Simulation summary

When one triplet O2 molecule in amorphous Al2O3 (at one cell's bottleneck, centred 1.27 Å from the nearest atom of the undisturbed glass, closest contact O to O 2.14 Å) is calculated with transition-state theory on r2SCAN+rVV10 (remark: not checked against measurements; a learned potential made the glass; bonds of the glass change; the search can miss sites where the gas takes an electron or reacts; for the intact gas, which may also react with the glass; the gas only turns or shifts at the saddle; the gas is partly an ion, which semilocal DFT favours; the barrier is only a lower bound for its path; a lower path may be missing; uncertain by an order of magnitude or more; a real film may be far more permeable), the log10(P in mol/m/s/Pa) for the given cell, dilute-gas regime, 25 °C is -97.1, the log10(P in mol/m/s/Pa) for the given cell, dilute-gas regime, 200 °C is -67.0 and the log10(P in mol/m/s/Pa) for the given cell, dilute-gas regime, 400 °C is -51.7. We ran transition-state theory on r2SCAN+rVV10 on one NH3 molecule in a-TiSi₂O₆ (at one cell's bottleneck, in a ring of 5 Ti, 7 Si and 12 O atoms, centred 1.95 Å from the nearest atom of the undisturbed glass, closest contact H to O 2.20 Å) (remark: not checked against measurements; a learned potential made the glass; a lower path may be missing; uncertain by an order of magnitude or more; a real film may be far more permeable) and found that its log10(P in mol/m/s/Pa) for the given cell, dilute-gas regime, 200 °C is -16.6, its log10(P in mol/m/s/Pa) for the given cell, dilute-gas regime, 400 °C is -16.2 and its log10(P in mol/m/s/Pa) for the given cell, dilute-gas regime, 900 °C is -15.6.